{"compound": "LiHg11Se6Te6", "space_group": "P1", "system": "middle pair", "method": "r²SCAN", "calculated highest occupied to lowest unoccupied eigenvalue gap [eV]": 0.000}
{"compound": "Pb3SSeTe", "space_group": "P3m1", "system": "neutral Pb-on-Te antisite (site 1 of 2), 36-atom cell", "method": "HSE", "remark": "doubtful: the moment doesn't fit the electron count, so bands are partly filled on this k-mesh", "calculated highest occupied to lowest unoccupied eigenvalue gap [eV]": 0.000, "cell spin magnetic moment [μB]": 1, "largest local spin magnetic moment μ_spin [μB]": 0.173}
{"compound": "ordered Ge0.4Si0.6", "space_group": "#8", "system": "neutral missing Ge atom (VGe) (site 4 of 4), 30-atom cell", "method": "DFT-LDA", "calculated highest occupied to lowest unoccupied eigenvalue gap [eV]": 0.000}
{"compound": "Pb2Mg2K3Cs", "space_group": "#6", "system": "Sc-for-Mg substitution (ScMg), 1 in 8", "method": "r²SCAN", "calculated highest occupied to lowest unoccupied eigenvalue gap [eV]": 0.000}
{"compound": "w-aluminum nitride", "system": "Ru-for-Al substitution (RuAl), 1 in 36", "method": "HSE", "calculated highest occupied to lowest unoccupied eigenvalue gap [eV]": 0.000, "cell spin magnetic moment [μB]": 1, "largest local spin magnetic moment μ_spin [μB]": 0.716}
{"compound": "Re2Mo3S7Te3", "space_group": "#8", "system": "neutral S antisite on the Mo site (SMo) (next to 6 S), 30-atom cell", "method": "r²SCAN-L", "calculated highest occupied to lowest unoccupied eigenvalue gap [eV]": 0.000}
{"compound": "Pb5Sn2Se7", "space_group": "Immm", "system": "neutral Se vacancy (site 4 of 4), 28-atom cell", "method": "GGA-PBEsol", "calculated highest occupied to lowest unoccupied eigenvalue gap [eV]": 0.000}
{"compound": "In5P3S3", "space_group": "#6", "system": "Zn-for-In substitution (ZnIn) (next to 1 P and 3 S), 1 in 15", "method": "r²SCANh", "calculated highest occupied to lowest unoccupied eigenvalue gap [eV]": 1.146, "cell spin magnetic moment [μB]": 1, "largest local spin magnetic moment μ_spin [μB]": 0.372}